At the r2SCAN+rVV10 level, a metal-ferroelectric-metal stack of (111)-oriented Pca2_1 Hf$_{0.5}$Zr$_{0.5}$O$_2$ and Pt(111) electrodes at zero bias (6 cation planes thick, ordered alloy, fcc Pt strained to fit the film, abrupt single-domain model, polarization counted from cubic fluorite, with Y in place of all the outermost cations and 1/2 O removed for each outermost cation at its top interface, polarized toward the top interface, planes counted from the interface that the polarization points away from) (remark: not checked against measurements; an electrode reconstructed) shows a polar cation–anion offset (out of plane, cation plane no. 1) of 0.14 Å, a polar cation–anion offset (out of plane, cation plane no. 2) of 0.18 Å, a polar cation–anion offset (out of plane, cation plane no. 3) of 0.18 Å, a polar cation–anion offset (out of plane, cation plane no. 4) of 0.17 Å and a polar cation–anion offset (out of plane, cation plane no. 5) of 0.19 Å.
According to LDA on r2SCAN+rVV10 geometries, Y substituting for Zr at the 180° domain wall on (010) in ferroelectric orthorhombic (Pca2_1) ZrO$_2$ (tetragonal motif maintained across the boundary, polar layers not offset, defect with charge -1 at (0, 0, 0) in the paraelectric parent cell, 54 Å² of boundary per defect, boundary motion via O ions shifting inside their own cation tetrahedra) (remark: not checked against measurements; uncorrected for its images' field, which can attract the wall; may be far too low, as this method favours a form midway through the step) has an activation energy for the domain wall to step through the defect (easier direction) of 0.044 eV and an activation energy of the single wall step that crosses the defect, taken in the harder direction of 0.233 eV.
According to DD-RSH-CAM, Re on the Ga site in luzonite-type Ga$_3$AlAs$_4$ (atomically ordered alloy) has a nearest-neighbour distance d$_{NN}$ of Re (neighbour: As), charge +2 of 2.40 Å, a distance of the Re atom from the lattice site, charge +2 of 0.02 Å, a nearest-neighbour distance d$_{NN}$ of Re (neighbour: As), charge +1 of 2.39 Å, a distance of the Re atom from the lattice site, charge +1 of 0.01 Å, a nearest-neighbour distance d$_{NN}$ of Re (neighbour: As), charge 0 of 2.39 Å and a distance of the Re atom from the lattice site, charge 0 of 0.00 Å.
At the rev-vdW-DF2 level, the band of the bend of OH bonded to Hf and Si (one mode per cell) at the reacting site after the step Hf-O-H* + SiH(NMe2)3 → Hf-O-SiH(NMe2)2* + HNMe2 (earlier: HfCl4 binds at O-H and loses Cl as HCl, then H2O replaces the grafted group's Cl with OH, releasing HCl (three times)) on alpha-cristobalite SiO$_2$ (101) surface carrying 4.9 × 10¹⁴ single silanols/cm² (in-plane cell area of 1.6 nm²) (remark: not checked against measurements; the product may have lower forms) shows an infrared intensity I$_⊥$ (per cell, field perpendicular to the surface plane) of 0.0 km/mol.
At the r2SCAN ΔSCF level, an N atom (bonded to 4 Ti at 1.97 to 2.23 Å and 1 La at 2.36 Å; bonded to the added La; in the electrode's outer plane) at La on Ti's site (1.0 Å outside the electrode's outer plane) in a stack of monoclinic HfO$_2$(010) sandwiched between TiN(001) electrodes (remark: atoms' shifts narrowly missed their lab check; one small model of the interface; the stack has a lower, rebuilt form; includes a wider rearrangement of the stack) shows a N 1s core-electron binding energy (CEBE) from the Fermi level, with one-line calibration to experiment of 396.26 eV and a shift in the nitrogen 1s binding energy from its average in the interior of the electrode in the structure without the defect of -0.78 eV.
At the r2SCAN level, an O atom (of a hydroxyl; neighbours Zn at 1.98 Å (which has 4 O), Zn at 2.00 Å (4 O), In at 2.20 Å (5 O); H at 1.007 Å; 1.01 Å from the defect) at interstitial H (charge +1; as a hydroxyl; nearest metals Zn at 2.4 Å, Zn at 2.4 Å, In at 2.6 Å, Ga at 2.7 Å and In at 2.9 Å) in a-InGaZnO (In:Ga:Zn = 5:1:6) (remark: such values missed their lab check; a learned potential made the glass) shows a C_Q(¹⁷O) of -3.37 MHz and a η (EFG) of 0.69.
According to PBEsol on HSE06 geometries, P on the N site neighboring Fe on the Ga site in hexagonal gallium mononitride (charge -1, spin 2, about Cs symmetry, nucleus: P with 3 Ga at 2.20 Å and 1 Fe at 2.25 Å, part of the defect, 2.25 Å from the atom with the most spin) (remark: the isotropic part lacks core polarization; in a test radical the isotropic part was over 25% off the all-electron value) has an A$_{iso}$(³¹P) of 68.1 MHz and an axial hyperfine parameter b of phosphorus-31 (with A∥ = a + 2b) of 6.09 MHz.
At the r2SCAN on HSE06 geometries level, Al on the Zr site neighboring Al on the Zr site in baddeleyite (zirconium(IV) oxide) (charge -1, spin 1/2, about C1 symmetry, nucleus: O with 1 Al at 1.92 Å and 1 Zr at 2.22 Å, with the most spin) (remark: this charge is never the stable one; in a test radical the isotropic part was over 25% off the all-electron value) shows a ¹⁷O A$_{iso}$ of -98.9 MHz and an axial component of the ¹⁷O hyperfine tensor, (A∥ − A$_{iso}$)/2 of -109 MHz.
At the harmonic transition-state theory on optB88-vdW//rev-vdW-DF2 level, the reaction Ni(CH2CHCH2)(Cp)* → Ni(CH2CHCH)(Cp)* + H* on Al/Ni-terminated NiAl(110) precovered with 10.7 H per nm² (in-plane cell area 0.94 nm²) (remark: the same calculation in rev-vdW-DF2 missed its lab check on clean surfaces' barriers; the barrier may be too high, as the path starts above the reactants' lowest state; may be too fast, as any rise to the separated fragments isn't counted) shows a log10 of the rate constant of the forward reaction in s⁻¹ at 200 °C of -1.0, a log10 of the rate constant of the forward reaction in s⁻¹ at 300 °C of 1.2, a log10 of the rate constant of the forward reaction in s⁻¹ at 400 °C of 2.7 and a log10 of the probability of reaction per impinging gas molecule at 300 °C, provided the layer does not block it of -10.1.
According to r2SCAN, a Zn atom (bonded to 4 O; 3.61 Å from the defect) at interstitial H (charge -1; as a hydroxyl; nearest metals Zn at 2.3 Å, Zn at 2.5 Å, Zn at 2.6 Å, Zn at 2.6 Å and Ga at 2.8 Å) in a-GaZnO (Ga:Zn = 1:1) (remark: such values missed their lab check; a learned potential made the glass; metals trap two of the electrons) has a C_Q(⁶⁷Zn) of 20.3 MHz and a η (EFG) of 0.24.
At the HSE06 level, interstitial H near the interface of Hf0.5Zr0.5O2/SiO2 on Si(001) (0.7 Å into the amorphous SiO2 from interface 2, the first interface of SiO2 with Hf0.5Zr0.5O2, bonded to 1 O at charge +1, bonded to 1 Si at charge -1) (remark: one site in one model; shallow levels aren't counted; includes a wider rearrangement of the stack; its depth differs with its charge) shows a preferred charge state for a Fermi level at the Si valence-band edge of 1 e and a stable charge q with the Fermi energy at the bottom of the Si conduction band of -1 e.
According to r2SCAN ΔSCF, a Zn atom (neighbours O at 1.93, 1.94 and 1.95 Å; H at 1.65 Å; nearest metal In at 2.91 Å; 1.65 Å from the defect) at an O vacancy holding two H (charge +2; as one H on metal and a hydroxyl; the missing O was bonded to 2 In and 1 Zn; nearest metals Zn at 1.9 Å, In at 2.0 Å, In at 2.0 Å, In at 3.2 Å and Zn at 3.9 Å) in amorphous In-Zn oxide (In:Zn = 1:2) (remark: not checked against measurements; a learned potential made the glass; without the cell's charged background, about 0.2 eV higher per unit of positive charge) has a ΔE$_B$(Zn 2p) with respect to the pristine-film Zn average of 0.36 eV.
At the HSE06 on r2SCAN geometries level, an H atom (of a hydroxyl; nearest O at 0.975 and 2.05 Å; its O has In at 2.17 Å (which has 4 O), In at 2.19 Å (6 O)) at interstitial H (charge -1; as a hydroxyl; nearest metals In at 2.5 Å, In at 2.6 Å, In at 2.7 Å, In at 2.9 Å and In at 3.0 Å) in glassy In$_2$O$_3$ (remark: such values missed their lab check, which had only other elements; a learned potential made the glass; it may ionize in a larger cell; metals trap two of the electrons, and in HSE06 such forms are almost never as stable as charge +1) shows a ²H C_Q of 0.268 MHz and a η (EFG) of 0.04.
At the r2SCAN level, a Co vacancy neighboring Mo at an interstitial site in CoSi$_2$ (cobalt disilicide) (Fm$\bar{3}$m, cubic) (in a hole beside the vacant site) shows a relaxation volume V$_{rel}$ calculated with a supercell of 192 lattice sites of 12.1 Å3, a separation between the defect atom and its nearest Si neighbour of 2.40 Å, a Mo defect to vacant-site-center distance of 2.53 Å and a Bader net charge of the molybdenum atom forming the defect of 0.12 e.
According to PBEsol, the band of the Hf-N stretch of N bonded to two C and Hf (mixed with the motion of the slab's own bonds; the lower in wavenumber of 2 such; one mode per cell) at the reacting site after the step N-H* + Hf(NEtMe)4 → N-Hf(NEtMe)3* + HNEtMe on Si(100)-(2×1) surface made up of H–Si–Si–NH$_2$ dimers with all NH$_2$ groups on one side of the row (in-plane cell area of 1.2 nm²) (remark: the product may have lower forms; less sure, as it couples to atoms that were held) has a harmonic frequency ω of 300 cm⁻¹.
At the BEEF-vdW on rev-vdW-DF2 geometries level, an ordered monolayer of the carboxylic acid C13H26O2 (R-COOH → RCOO* + H*, R = dodecyl, H* on a surface anion) on uncovered (0001) surface of the hexagonal phase of La$_2$O$_3$ (remark: this kind of calculation missed its lab check; at one density or more, includes a rearrangement of the surface) shows a surface density that minimises the energy per adsorbed molecule (2.99, 3.74 and 4.99 compared) of 2.99 molecules/nm².
At the PBEsol level, the band of the bend of OH bonded to two Al (the lower in wavenumber of 2 such; 2 modes per cell) at the reacting site before the step O-H* + RuCp2 → O-Ru(C5H5)* + CpH on hydroxylated α-Al2O3(0001), with 15.3 bridging OH per nm² (1.4 nm² cell) (remark: not checked against measurements; less sure, as it couples to atoms that were held) shows an infrared intensity I$_⊥$ (per cell, field perpendicular to the surface plane) of 4.8 km/mol.
According to r2SCAN, a single W impurity atom in a bond-switched amorphous SiO$_2$ network at ordinary density (charge +3 e, most stable site in each amorphous cell, cell-averaged) (remark: the glass is a bond-switching model) has a Bader charge on the W atom of 2.01 e and a net magnetic moment (spin) of 3 μ_B.
According to RPBE//r2SCAN+rVV10, the reaction O-H* + BCl3 → O-BCl2* + HCl (first ligand exchange) on hydroxylated m-HfO$_2$(001) (7.6 bridging OH nm⁻²) (in-plane supercell area of 1.06 nm²) (remark: r2SCAN+rVV10 missed its lab check on barriers; a higher saddle may lie on the way; a lower path may exist) has an E$_{act}$ (adsorbed reactants → TS) of 0.82 eV, a transition state energy E$_{TS}$ referenced to the non-interacting reactants of 0.27 eV and an activation energy of the back reaction from an intermediate of 1.46 eV.
According to r2SCAN, an additional cobalt atom in the amorphous As$_2$Se$_3$ matrix (charge state +1, averaged over cells) (remark: a learned potential made the glass; the guest binds to a flaw of the glass in some cells) has a QTAIM charge of Co at the start of migration of 0.54 e, a total magnetic moment in the initial state of migration of 1 μ_B, a NN distance of Co (initial state, IS, of the migration path) of 2.35 Å and a strain energy of the amorphous host at the initial state of the hop of 1.26 eV.
According to r2SCAN+rVV10, a Mo atom (bonded to 2 O and 2 Cl, and to O of the surface) of intact adsorbed MoO2Cl2 on surface-hydroxylated anatase TiO$_2$(001) (4.7 OH_t/nm²) (adsorbed at a surface density of 0.78 × 10¹⁴ per cm²) (remark: the real surface's full reconstruction is left out) has a minimum bond distance r$_{min}$(Mo–O) of 1.68 Å, a longest Mo–O bond of 1.75 Å, a minimum bond distance r$_{min}$(Mo–Cl) of 2.26 Å, a longest Mo–Cl bond of 2.50 Å, a Mo–O bond length to the surface of 1.93 Å and a z − z(top heavy atom of the adsorbate-free surface) of 1.0 Å.
According to r2SCAN ΔSCF on r2SCAN+rVV10 geometries, a C atom (in C5H5Mg; bonded to H, 2 C and Mg; one of 5 alike) of reacted MgCp2 (split into C5H5Mg (on Pd) and C5H5 (on Pd)) on pristine palladium (111) substrate (adsorbed at a surface density of 0.95 × 10¹⁴ per cm²) (remark: not checked against measurements; other products may be lower; a charge-transfer final state, so the main line may lie higher) has a core-level C 1s binding-energy shift (relative to C bonded to H, 2 C and Mg in gaseous MgCp2, after adding the adsorbate-free surface's work function) of -0.65 eV and a final-state (screening) part of the C 1s shift (relative to C bonded to H, 2 C and Mg in gaseous MgCp2, after adding the adsorbate-free surface's work function) of -1.57 eV.
According to PBE0-D3(BJ) on r2SCAN+rVV10 geometries, the reaction Hf-O + H2O → Hf-OH + H-O of one molecule with one Hf-O bond in amorphous La2Hf2O7 (at one typical bond) (remark: the same calculation in r2SCAN+rVV10 missed its lab check on reaction energies; a learned potential made the glass; the search is unsure in glasses with a metal; many such bonds gave no path; the energy may include a settling of the glass) has a ΔE$_r$ with respect to the isolated gas molecule and the empty glass host (exothermic if < 0) of -0.64 eV.
At the harmonic transition-state theory on rev-vdW-DF2 level, the dissociation of adsorbed (CH3)2NNH2 to adsorbed N(CH3)2 and NH2 on the Rh(111) surface with NH preadsorbed at a coverage of 7.9 nm⁻² (lateral cell area: 1.01 nm²) (remark: this method missed its lab check on clean surfaces' barriers; the layer rearranges into a higher form than its reference, and a lower one may exist; may be too fast, as any rise to the separated fragments isn't counted) shows a log10 of the rate constant of the forward reaction in s⁻¹ at 200 °C of -2.1, a log10 of the rate constant of the forward reaction in s⁻¹ at 300 °C of 0.2, a log10 of the rate constant of the forward reaction in s⁻¹ at 400 °C of 1.8 and a log10 of the probability of reaction per impinging gas molecule at 300 °C, provided the layer does not block it of -11.1.